First-principles data

Substitutional zinc in carbon [Fd3̄m, #227] (charge +1, spin 3/2, about Td symmetry) was studied in DD-PBE0 on HSE06 geometries (remark: such values missed their lab check; not corrected for spin contamination; values under 150 MHz may be the supercell's), where its spin-spin dipolar zero-field splitting parameter D equals 0.00 MHz and its magnitude of the spin-spin contribution to the fine-structure parameter E equals 0.00 MHz.